Ga$_8$P$_7$As [Fmm2], Cd$_{\mathrm{Ga}}$ (site 4 of 4), 1/24 substitution by HSE06 => theoretical largest energy gap near the Fermi level 2.056 eV, theoretical ε(lowest unoccupied) − ε(highest occupied) 0.000 eV
CaCuAl [P31m], Zn$_{\mathrm{Al}}$, 1/9 substitution by PBEsol => DOS within ~0.4 eV of E$_F$ 0.551 states/eV per atom
silver aluminum telluride [I$\bar{4}$2d], Ge$_{\mathrm{Te}}$, 1/16 substitution by SevenNet-l3i5 (machine-learned potential) => energy of substitution 1.48 eV
Cd6S5Se [P2/m], Br substituting for S (site 3 of 3), 1 in 10 by r2SCAN => theoretical largest energy gap near the Fermi level 0.404 eV, theoretical ε(lowest unoccupied) − ε(highest occupied) 0.000 eV
BaPd2SnSb [P4/nmm], neutral Ba vacancy, 30-atom cell, from the pure elements by HSE06 (remark: doubtful: it includes the strain energy of another functional's geometry) => formation energy E$_f$ 4.03 eV
ordered MoS₀.₅Se₀.₅Te [Cm, #8], freestanding sheet, 3L by rVV10 (remark: doubtful) => conduction-band effective mass 0.73 m_0
V$_4$Ru$_4$Ir$_5$ [I4/m], (100) facet, t$_{film}$ = 4.8 Å by PBEsol => total magnetic moment per atom 0.08 μ_B/atom
manganese aluminum [Pm$\bar{3}$m], W$_{\mathrm{Al}}$, W doping level: 25% by r2SCAN (remark: doubtful: the run may have ended in a false, metastable or unconverged electronic or spin state) => a 2.932 angstrom, average of the 8 shortest interatomic distances from the doping site 2.539 angstrom, ΔV$_{atom}$/V$_{atom}$ -9.130 %
CaBi$_2$O$_6$ [P$\bar{3}$1m], neutral He$_{\mathrm{i}}$, 27-site supercell, all Δμ = 0 relative to the elemental phases by MS-B86bl (remark: doubtful: it includes the strain energy of another functional's geometry) => formation energy E$_f$ 0.94 eV
Rb2Hg3Sn2S8 [P-1] by r2SCAN => average volume per atom 29.4 A^3/atom
Al$_6$AsSb$_5$ [C2], (100) facet, t$_{film}$ = 19.3 Å by TPSS => electron affinity χ 4.22 eV
MgNi$_6$In$_5$ [C2/m] by SevenNet-l3i5 (machine-learned potential) => arithmetic mean of the Voigt and Reuss shear moduli 15.97 GPa, Hill Young's modulus E$_H$ 45.84 GPa, Poisson's ratio (Voigt–Reuss–Hill average) 0.435, polycrystalline P-wave velocity 4.032 km/s, transverse acoustic velocity v$_T$ in polycrystalline form 1.365 km/s, elastic Debye temperature θ$_D$ 186.0 K
Mg$_4$ZnGa, film, in (110) orientation,, thickness ≈ 12 Å, Al substituted for the outermost Ga by HSE12 => DOS within ~0.2 eV of E$_F$ 0.347 states/eV per atom
W$_2$Se$_3$Te [P$\bar{6}$m2] by rVV10 => theoretical largest energy gap near the Fermi level 0.739 eV, theoretical ε(lowest unoccupied) − ε(highest occupied) 0.739 eV
1T-palladium diselenide by vdW-DF-C09 => DOS within ~0.4 eV of E$_F$ 0.401 states/eV per atom
NbMo$_5$Pt$_2$ [P$\bar{4}$m2] by OFR2 => DOS within ~0.4 eV of E$_F$ 1.062 states/eV per atom
TiIrZn2 [F-43m], (110) surface, 12.9 Å film by HSE06 (remark: doubtful: the cells may differ in a second way, such as a distortion that only some of them made, so their differences needn't come from the stated change) => work function Φ 4.39 eV
Ga$_2$SiS [I$\bar{4}$2d], (110) facet, t$_{film}$ = 5.9 Å by HISS => theoretical band-gap energy 0.99 eV
YAgSe2 [P-421m] by LDA (remark: doubtful: it includes the strain energy of another functional's geometry) => formation energy from the elements -1.21 eV/atom
Ta$_2$VO$_6$ [C2/m], (010) facet, t$_{film}$ = 7.4 Å by r2SCAN+rVV10 => surface energy γ 1.28 J m-2
BaSrZnP2 [Cmc21], (100) surface, 8.5 Å film by HSE06 => electron affinity χ 2.19 eV
Sc5In2Al [I4/mmm], (100) surface, 11.1 Å film by HISS => work function Φ 3.70 eV
Li$_4$Si$_2$SeS$_5$ [Cm] by PBEsol => polycrystalline P-wave velocity 5.092 km/s, transverse acoustic velocity v$_T$ in polycrystalline form 2.650 km/s, elastic Debye temperature θ$_D$ 326.2 K
MgSc$_2$Zn [Fm$\bar{3}$m], (110) facet, t$_{film}$ = 9.7 Å by r2SCAN => work function Φ 3.89 eV
TiMo8 [C2/m] by HSE06 (remark: doubtful: it includes the strain energy of another functional's geometry) => formation energy from the elements -0.08 eV/atom
Ru4NiAl5 [P4/mmm], Cu substituting for Ni, 1 in 4 by r2SCAN => energy of substitution 0.59 eV
Cs$_2$Ni$_3$S$_4$ [P6$_3$/mmc], Li$_{\mathrm{Ni}}$, 1/12 substitution by HSE06 (remark: doubtful) => net magnetic moment of the simulation cell (spin only) 0.500 μ_B, largest local magnetic moment (spin contribution) 0.137 μ_B
InAl5As6 [C2], (100) surface, 18.3 Å film by HSE06 => electron affinity χ 4.09 eV
Li$_3$Al$_2$GaS$_6$ [Cm] by vdW-DF3-opt1 => average volume per atom 17.3 A^3/atom
Li$_2$InAlSe$_4$ [I$\bar{4}$2m], Ge$_{\mathrm{In}}$, 1/4 substitution by r2SCAN+rVV10 (remark: doubtful) => net magnetic moment of the simulation cell (spin only) 0.095 μ_B, largest local magnetic moment (spin contribution) 0.019 μ_B
Ca$_2$Cu$_4$PtGe$_3$ [C222] by r2SCAN => a 5.763 angstrom, b-axis lattice constant 5.805 angstrom, cell parameter along the c axis 10.25 angstrom
Y$_3$Rh$_2$AuIn$_3$ [P31m], neutral In$_{\mathrm{Rh}}$, 27-site supercell, all Δμ = 0 relative to the elemental phases by PET-OMAD-S (machine-learned potential) => formation energy E$_f$ 0.53 eV